Calculated properties

According to optPBE-vdW, the (100) surface plane of RuCo$_{2}$Ni$_{2}$ (#12) (7.2 Å thick) has a density of electronic states g(E) within roughly 0.2 eV on either side of the Fermi level of 1.664 states/eV per atom, a spin polarization ratio near the Fermi energy of -36.18 % and a maximum local spin moment of 1.528 μ_B.

At the EV93 level, the (010) surface plane of ordered Mg$_{0.25}$Zn$_{0.75}$O (#11) (7.5 Å thick) shows an E$_{vac}$ − E$_{VBM}$ of 4.17 eV.

According to r2SCAN meta-GGA, Rb$_{2}$SiF$_{6}$ (#225) has a calculated E$_{g}$ of 8.32 eV.

According to r2SCAN-L, Ni6TiGe4 (P-6m2) (remark: doubtful: it includes the strain energy of another functional's geometry) has an E$_{form}$ of -0.30 eV/atom.

According to DFT (PBEsol), the (100) surface plane of Cd$_{5}$OS$_{4}$ (#119) (6.1 Å thick) (remark: doubtful: the cells may differ in a second way, such as a distortion that only some of them made, so their differences needn't come from the stated change) has a CBM depth below vacuum of 4.55 eV.

At the DFT-LDA level, the (0001) surface of IrPt3Ni3 (R-3) (8.6 Å film) shows a vacuum work function of 5.58 eV.

At the MS-B86bl level, Np$_{3}$Se$_{4}$ (#220) shows a density of electronic states g(E) within roughly 0.4 eV on either side of the Fermi level of 2.297 states/eV per atom, a spin polarization ratio near the Fermi energy of 99.21 % and a maximum local spin moment of 4.096 μ_B.

At the r2SCAN meta-GGA level, the Rh$_{Sn}$ defect (6-fold site) in Pt$_{2}$Sn$_{3}$ (#194) (dopant: Rh, 5.56%) shows a density of electronic states g(E) within roughly 0.4 eV on either side of the Fermi level of 0.365 states/eV per atom.

According to r2SCAN meta-GGA, Rb$_{2}$PdF$_{3}$Br (#38) has a calculated E$_{g}$ of 1.68 eV.

According to PET-MAD-S 1.6 (machine-learned potential), the V$_{Te}^{0}$ defect in Cu$_{2}$GeSeTe$_{2}$ (#36) (36-atom supercell, referenced to the pure elements) has a defect formation energy of 1.41 eV.

At the r2SCAN meta-GGA level, the Y$_{Pd}$ defect in Cu3Au-type PdCu$_{3}$ (1/8 substitution) shows a substitution energy E$_{sub}$ of 0.84 eV.

According to DFT (PBEsol), Sr$_{2}$Mg$_{4}$Sn$_{3}$Bi (#115) has a density of electronic states g(E) within roughly 0.4 eV on either side of the Fermi level of 0.184 states/eV per atom.

According to HSE06 hybrid DFT, the (11$\bar{2}$0) surface plane of SrLaAsS (#160) (4.3 Å thick) has a CBM depth below vacuum of 2.01 eV.

According to r2SCAN meta-GGA, the C$_{O}$ defect (next to 1 Cu) in Sr$_{2}$CuO$_{3}$ (#71) (1/15 substitution) has a unit-cell edge length a of 3.561 Å, a length of lattice vector b of 3.937 Å, a c of 12.60 Å, a mean separation between the doped site and its nearest neighbour (NN) of 1.810 Å and a volume change per atom of 1.764 %.

According to MS-PBEl, the Ge$_{Sn}$ defect in Au$_{7}$AgIn$_{2}$Sn$_{2}$ (#12) (1/4 substitution) has a density of electronic states g(E) within roughly 0.4 eV on either side of the Fermi level of 0.343 states/eV per atom.

At the HSE06+D3(BJ) level, a sheet of ZrCl (P-3m1) (2 layers) shows a vacuum work function of 4.43 eV.